Computed values

ZnAuPtPd (I4/mmm, No. 139) by PET-OMat-S (machine-learned potential) → volume 16 Å^3/atom
MnRb2I6 (Fm-3m, No. 225) by PET-OMat-S (machine-learned potential) → volume 42 Å^3/atom
In2AlGa2As4Bi (C2221, No. 20) by PBEsol → volume 27 Å^3/atom
Ru2WSi (P4/mmm, No. 123) by MACE-MPA-0 (machine-learned potential) → volume 14 Å^3/atom
AlIn5As4Sb2 (Pm, No. 6) by PBEsol → volume 29 Å^3/atom
OsLi3O4 (C2/m, No. 12) by PBEsol (remark: not the ground state) → volume 9 Å^3/atom
Cs2AsF5 (I4mm, No. 107) by SevenNet-0+D3(BJ) (machine-learned potential) → volume 24 Å^3/atom
Hg6TeSSe4 (Cm, No. 8) by PBEsol → volume 29 Å^3/atom
InGa4Fe (I4/mcm, No. 140) by PBEsol → volume 17 Å^3/atom
MnCrVSi (F-43m, No. 216) by r2SCAN (remark: doubtful) → volume 12 Å^3/atom
ordered FeGa4Al0.5In0.5 (I4/m, No. 87) by vdW-DF2 → volume 20 Å^3/atom
Ni4Co2Fe3Mn (Pmm2, No. 25) by MEAM (force field) → volume 11 Å^3/atom